LC-ωPBE-D3(BJ)/SMD//B3LYP-D4 predicts that the reaction of the F⁻ anion with GaF2(H2O)–NHGa(OH)2(H2O) (model compound for GaN) that cleaves the Ga–N linkage in water (3 additional explicit water molecules, 1 M etchant, pathway in which the metal first binds the incoming group) (remark: this method missed its lab check; the metal has fewer neighbors than in many solids, so may react far more easily than its film; the metal may hold too few waters; ωB97M-V's barriers on metals are below measured ones; forms with a further bridge, which can be much lower, were left out) has a Gibbs energy barrier at 25 °C (largest rise from the reactants or any minimum reached first) of 59.5 kJ/mol and a log10 of the Eyring rate per bond in s⁻¹ (25 °C, 1 mol/L of etchant) of 2.4.
vdW-DF2 gives AsH3 adsorbed on bare Pd(111) (coverage 0.95 per nm², intact) (remark: at best metastable, as a reacted form is lower in r2SCAN+rVV10) a shortest bond from adsorbate As to surface Pd of 2.48 Å.
B3LYP-D4/C-PCM predicts that the aqueous cleavage of the Sn-O bond of Sn(OH)3-OSn(OH)3 (a cluster model of SnO2) by HF2⁻ (2 further explicit waters, etchant at 1 mol/L, a path on which the metal first binds the new group) (remark: this method missed its lab check; the metal has fewer neighbors than in many solids, so may react far more easily than its film; the metal may hold too few waters; ωB97M-V's barriers on metals are below measured ones; forms with a further bridge, which can be much lower, were left out) has a Gibbs energy rise at 25 °C (between the two points that set ωB97M-V's barrier) of 55.4 kJ/mol.
r2SCAN ΔSCF on r2SCAN+rVV10 geometries predicts that a surface F atom (bonded to 2 Al; 0.1 Å above the adsorbate-free surface's top heavy atom) beside reacted CF2 (split into CF (on Al and O) and F (on Al)) on amorphous Al2O3 bearing 7.2 fluorine atoms per square nanometer (0.90 nm⁻² coverage) (remark: its lab check passed, but had no case like this; one small patch, and a learned potential made the glass; the surface is metastable, as it has a lower form; other products may be lower) has a core-level F 1s binding energy (from the vacuum level of the adsorbate-free surface, calibrated to one measured line) of 692.98 eV.
r2SCAN molecular dynamics predicts that a recoiling Al atom in aluminum nitride (AlN) (No. 186) (WZ, 4 bonds to N, 192-atom cell, 0 K, knock-on ≈3° off [000-1], 69° from head-on with a bonded atom, impact parameter b = 0.2 Å to N 3.1 Å ahead) has a greatest kinetic energy of any other atom (after a recoil of 35.7 eV) of 11.7 eV, a greatest kinetic energy of any other atom (after a recoil of 42.8 eV) of 15.8 eV, a greatest kinetic energy of any other atom (after a recoil of 51.4 eV) of 20.6 eV, a greatest kinetic energy of any other atom (after a recoil of 61.6 eV) of 26.6 eV, a greatest kinetic energy of any other atom (after a recoil of 74 eV) of 34.3 eV and a greatest kinetic energy of any other atom (after a recoil of 88.7 eV) of 43.4 eV.
r2SCAN meta-GGA predicts that an H atom (neighbours Ga at 1.71 Å (which has 4 O), In at 1.97 Å (5 O); nearest O at 2.44 and 2.53 Å) at an O vacancy holding one H (charge +1; as H on metal; the missing O was bonded to 3 In and 1 Ga; nearest metals Ga at 1.9 Å, In at 2.2 Å, In at 2.3 Å, In at 2.7 Å and Zn at 3.0 Å) in a-In–Ga–Zn–O with cation ratio In:Ga:Zn = 3:1:2 (remark: such values missed their lab check, which had only other elements; a learned potential made the glass; the sign means little, as η is near 1) has a quadrupole coupling C_Q of ²H of -0.038 MHz and a field-gradient asymmetry η of 0.97.
rev-vdW-DF2 gives SiBr adsorbed on Si-terminated ZrSi2(021) (axes c < a < b) a net Bader charge on the adsorbate of -0.31 e, a work function change on adsorption (one adsorbate per 0.92 nm²) of 0.13 eV and a highest harmonic wavenumber of the adsorbate of 415 cm-1.
HSE06 hybrid DFT gives a defect pair of Mg on the Ti site and an O monovacancy (Mg_Ti–V_O) in antiferrodistortive strontium titanate (charge +1, spin 1/2, on the O site with 4 Sr and 2 Ti at a mean 2.49 Å, about C1 symmetry, nucleus: O with 2 Ti at 1.90 to 2.05 Å and 2 Sr at 2.62 to 2.68 Å, 2.85 Å from the atom with the most spin) (remark: this charge is never the stable one; some of the distortion may be the host's own) a net p spin on the atom (in its PAW sphere) of 0.028 electrons.